Simulation summary

We ran r2SCAN on orthorhombic Ca2Sc2O5 (Pnma) and found that its density is 3.40 g/cm³, its energy above competing phases is 83 meV/atom and its cohesive energy is 6.44 eV/atom.

We ran r2SCAN on TeO3 (P-1) and found that its density is 4.97 g/cm³, its energy above competing phases is 238 meV/atom and its cohesive energy is 3.39 eV/atom. In the lab, TeO3 (α) shows a density of 5.08 g/cm³.

When trigonal La2MoO6 (P-3c1) is calculated with r2SCAN, the density is 6.96 g/cm³, the energy above competing phases is 131 meV/atom and the cohesive energy is 6.44 eV/atom.

When tetragonal TaVPt6 (P4/mmm) is calculated with r2SCAN, the density is 19.13 g/cm³, the energy above competing phases is 11 meV/atom, the cohesive energy is 6.47 eV/atom and the states at Fermi level is 0.55 per eV per atom.

When Ga2WN4 (P3m1) is calculated with r2SCAN, the density is 8.57 g/cm³, the energy above competing phases is 130 meV/atom, the cohesive energy is 5.13 eV/atom and the states at Fermi level is 0.02 per eV per atom.

When monoclinic ScNbSe4 (P2/c) is calculated with r2SCAN+rVV10, the density is 5.24 g/cm³, the energy above competing phases is 59 meV/atom and the cohesive energy is 4.92 eV/atom.

We ran r2SCAN on tetragonal Sr2NbMoO6 (I4/m) and found that its density is 5.89 g/cm³, its energy above competing phases is 2 meV/atom and its cohesive energy is 6.19 eV/atom.

We ran r2SCAN on Ba3SrCu2Se4 (P6322) and found that its density is 5.36 g/cm³, its energy above competing phases is 370 meV/atom and its cohesive energy is 4.12 eV/atom.

When monoclinic In5BiSe (Pm) is calculated with r2SCAN+rVV10, the density is 7.21 g/cm³, the energy above competing phases is 45 meV/atom, the cohesive energy is 2.79 eV/atom and the states at Fermi level is 0.33 per eV per atom.

When monoclinic Mo2SiO7 (C2) is calculated with r2SCAN+rVV10, the density is 4.83 g/cm³, the energy above competing phases is 145 meV/atom and the cohesive energy is 5.94 eV/atom.

We ran r2SCAN+U+rVV10 on Mn2WO7 (P3) and found that its density is 6.72 g/cm³ and its energy above competing phases is 63 meV/atom.

We ran r2SCAN on tetragonal ScNi2Si2 (I4/mmm) and found that its density is 5.30 g/cm³, its energy above competing phases is -36 meV/atom, its cohesive energy is 5.33 eV/atom and its states at Fermi level is 0.68 per eV per atom.

When Ba4CaScRuMoO12 (Pmmn) is calculated with r2SCAN+U+rVV10, the density is 6.08 g/cm³ and the energy above competing phases is 3 meV/atom.

When orthorhombic HfRu2Se6 (Pnnm) is calculated with r2SCAN+rVV10, the density is 7.76 g/cm³, the cohesive energy is 4.61 eV/atom and the states at Fermi level is 0.034 per eV per atom.

When monoclinic Nb2Se3 (P21/m) is calculated with r2SCAN, the density is 6.80 g/cm³, the energy above competing phases is 38 meV/atom, the cohesive energy is 5.09 eV/atom and the states at Fermi level is 0.40 per eV per atom. In experiments on it, the density is 7.012 g/cm³ (Mo2S3 type, X-ray density, X-ray diffraction).

We ran r2SCAN on orthorhombic ScMgAg (Pnma) and found that its density is 4.83 g/cm³, its cohesive energy is 3.09 eV/atom and its states at Fermi level is 0.564 per eV per atom.

When monoclinic Bi4Fe2O9 (C2) is calculated with r2SCAN+rVV10, the density is 7.98 g/cm³ and the cohesive energy is 4.45 eV/atom.

We ran r2SCAN on monoclinic NiGa2ZrN4 (Cm) and found that its density is 6.17 g/cm³, its energy above competing phases is 127 meV/atom and its cohesive energy is 5.12 eV/atom.

When triclinic SrInO2(NO2) (P-1) is calculated with r2SCAN, the density is 4.81 g/cm³, the energy above competing phases is 84 meV/atom and the cohesive energy is 4.57 eV/atom.

When monoclinic YAl3Se6 (C2/c) is calculated with r2SCAN+rVV10, the density is 4.26 g/cm³, the energy above competing phases is 33 meV/atom and the cohesive energy is 4.44 eV/atom.

When CrWF7 (P-1) is calculated with r2SCAN+U+rVV10, the density is 5.18 g/cm³ and the energy above competing phases is 17 meV/atom.

When monoclinic MgNi2GeO5 (C2/m) is calculated with r2SCAN+U, the density is 5.50 g/cm³.

We ran r2SCAN+D4 on monoclinic Nb2VTeSe8 (P21/m) and found that its density is 6.17 g/cm³, its energy above competing phases is 60 meV/atom and its states at Fermi level is 0.22 per eV per atom.

When tetragonal CuAuCdO (P4mm) is calculated with r2SCAN, the density is 10.08 g/cm³, the energy above competing phases is 251 meV/atom, the cohesive energy is 3.21 eV/atom and the states at Fermi level is 0.19 per eV per atom.